Simulation summary

ZrF$_3$-NHZr(OH)$_3$ + HF$_2$⁻ reaction in water (Zr–N cleavage, cluster model of an oxidized Zr nitride surface), explicit solvation by 3 further H2O, 1 mol dm⁻³ etchant, mechanism in which the metal first coordinates the new ligand
functional: PBE0-D3(BJ)/SMD//B3LYP-D4
remark: this method missed its lab check; the change with temperature is unreliable; another path, with a much lower barrier, may be taken instead; the metal has fewer neighbors than in many solids, so may react far more easily than its film; the metal may hold too few waters; ωB97M-V's barriers on metals are below measured ones; forms with a further bridge, which can be much lower, were left out
log10 of the pseudo-first-order Eyring rate constant per bond in s⁻¹ at 80 °C and 1 mol/L etchant: 1.7

a-HfO$_2$/a-SiO$_2$ stack, Si atom (bonded to 3 O at 1.63 to 1.71 Å and 1 Ti at 2.67 Å; bonded to the added Ti; 1.3 Å into the amorphous SiO2 from the interface) at Ti on Hf's site (charge -3; spin moment 1 μB; at the interface) in a stack
functional: HSE06 ΔSCF
remark: atoms' shifts narrowly missed their lab check; one small model of the interface; the mean of any spin-split line; includes a wider rearrangement of the stack; atoms move off their sites; the frozen core made Si's shifts 12% too large in test molecules
Si 2p core-electron binding energy shift (ΔCEBE), zeroed at the interior average of the amorphous SiO$_2$ film without the defect: -2.05 eV

wurtzite GaN (space group P63mc), As on N's site next to interstitial H, charge +1, Cs symmetry, local vibrational mode: the highest of 4, mainly a stretch of N-H
functional: PBEsol at r2SCAN's lattice
harmonic vibrational frequency (72-site supercell, single k-point): 2916 1/cm

unsupported 6-cation-layer HfO$_2$ (100) slab cleaved from the monoclinic P21/c phase, double-sided H$_2$O adsorption, 2 per side per 27 Å² cell
functional: r2SCAN+rVV10
remark: not checked against measurements; sensitive to the arrangement of H; the k-mesh can miss a band edge
electron affinity E$_{vac}$ − E$_C$ (bulk E$_C$, avg. of both faces): 2.61 eV

interstitial Cl in amorphous In-Zn oxide (In:Zn = 1:5), at a site where it rests at charge -1 as a chloride ion, with Cl bonded to Zn at 2.44 Å, Zn at 2.59 Å, In at 2.72 Å, Zn at 2.78 Å, Fermi level at the conduction band minimum, against ½Cl2
functional: HSE06 hybrid DFT
remark: a learned potential made the glass; not checked against measurements; one site in one model
E$_f$ (q = -1): -0.12 eV

missing O atom near the interface of amorphous Al$_2$O$_3$ with amorphous InGa$_3$Zn$_2$O$_8$, 0.8 Å into the amorphous InGa3Zn2O8 from interface 2, total charge +1, reaction: H in the O vacancy → the vacancy + H on a nearby anion
functional: HSE06 hybrid DFT
remark: one path at one site in one model; not checked against measurements
barrier for the forward reaction: 1.92 eV
reverse reaction barrier: 0.95 eV
energy difference between final and initial states, E$_f$ − E$_i$: 0.97 eV

N dangling bond (backed by three Ga) with O in place of the N near the interface of Al2O3 on GaN(0001), at a depth of 1.2 Å in GaN, measured from interface 2 between its N face (000$\bar{1}$) and Al$_2$O$_3$
functional: HISS
remark: one site in one model; shallow levels aren't counted
equilibrium defect charge state across the full band gap of GaN: 0.00 e

the gas-phase dissociative electron attachment e⁻ + Co(SiH3)(CO)2 → Co(SiH3)(CO)⁻ + CO
functional: ωB97M-V//ωB97X-D3(BJ)
remark: not checked against measurements; a ground state's spin is unsure; spin-contaminated
thermochemical onset at 0 K: -0.60 eV

Ta at the grain boundary of a Σ13 (431)[$\bar{1}$11] symmetric tilt bicrystal of bcc Mo, replacing Mo, 0.99 solute atoms per nm²
functional: r2SCAN + Landauer transport
remark: this method missed its lab check on pure metals' clean boundaries; may not be converged
Δγ$_{GB}$ (specific resistance change from the clean GB): 0.002 fΩ m²
areal resistance: 0.813 fΩ m²
mean reflection coefficient for electrons: 49.1 %
Landauer conductance per unit area: 0.6036 ×10¹⁵ S/m²

the reaction CH3C(C)C(CH)CH3* + O* → CH3C(C)C(C)CH3* + OH* on Ru(10-11)
functional: rev-vdW-DF2
remark: this method missed its lab check
activation barrier from reactants adsorbed at infinite separation: 1.37 eV

zinc-blende gallium phosphide (space group F$\bar{4}$3m), Ga vacancy, charge -1, spin 1, about C3v symmetry, nucleus: Ga with 4 P at 2.36 to 2.39 Å, 2.36 Å from the atom with the most spin, mean of 6 alike
functional: r2SCAN on HSE06 geometries
Voronoi spin population of the atom: 0.015 electrons

gas-phase ligand exchange between Rh(CH$_2$CHCH$_2$)$_3$ and Si$_2$H$_6$ to form RhH(CH$_2$CHCH$_2$)$_2$ and CH$_2$CHCH$_2$SiH$_2$SiH$_3$
functional: r2SCAN-D4//ωB97X-D3(BJ)
remark: not checked against measurements
enthalpy of reaction at 298 K: 28.7 kJ/mol